Computed values

compound & symmetry & system & method & remark & result & measured \\
\hline
tetragonal GaP & P4$_2$/mnm, #136 & - & DFT-HSE06 & - & theoretical density 3.883 g/cc; mean distance to the closest neighbouring atom 2.349 angstrom; a-axis lattice constant 6.673 angstrom; c 3.868 angstrom; average distance d$_{avg}$ from Ga to the 4 nearest atoms 2.372 angstrom & GaP (cubic -43m, F-43m): density 4130 kg/m³ \\
orthorhombic ZnCo$_2$Mn$_2$Hf & Imm2, #44 & 1 + 1 superlattice & SevenNet-l3i5 (machine-learned potential) & not the ground state & bulk modulus 131 GPa & - \\